Computed values

Q³ α-cristobalite SiO$_{2}$(101) surface (4.9 SiOH nm⁻²), band of the Si-O stretch of OH bonded to Hf and Si (one mode per cell) at the reacting site after the step O-HfCl3* + glycol → O-HfCl2(OCH2CH2OH)* + HCl (earlier: HfCl4 binds at O-H and loses Cl as HCl), 1.6 nm² cell
functional: rev-vdW-DF2
remark: not checked against measurements; the product may have lower forms
I$_{IR}$ per cell (E ⊥ surface): 35 km/mol